We ran PBEsol on the band of the scissor of AsH2 bonded to Si (one mode per cell) at the reacting site after the step AsH3(g) → AsH2* + H* (at two bonded surface atoms (bare Si and bare Si)) on otherwise H-covered Si(110) (1.3 nm² cell) (remark: not checked against measurements; the product may have lower forms) and found that its per-cell infrared absorption intensity for light polarized normal to the surface is 0.0 km/mol.
When the band of the antisymmetric C-H stretch of CH3 bonded to C (12 modes per cell) at the reacting site after the step O-H* + Mo(NtBu)2(NMe2)2 → O-Mo(NtBu)2(NMe2)* + HNMe2 on α-cristobalite SiO2(101) with 4.9 single silanols per nm² (1.6 nm² cell) is calculated with r2SCAN+rVV10 (remark: not checked against measurements; the product may have lower forms), the per-cell infrared absorption intensity for light polarized normal to the surface is 46 km/mol.
When the band of the C-H stretch of CH3 bonded to N (mixed with the antisymmetric C-H stretch of CH3 bonded to N; the 2nd highest in wavenumber of 3 such; 3 modes per cell) at the reacting site after the step N-H* + Hf(NMe2)4 → N-Hf(NMe2)3* + HNMe2 on β-Si3N4(0001) covered with NH2 (6.0 nm⁻²) and NH (6.0 nm⁻²) (cell area 1.5 nm²) is calculated with PBEsol (remark: not checked against measurements; the product may have lower forms; rough, from few k-points), the sum of the two in-plane components of the infrared intensity per cell is 93 km/mol.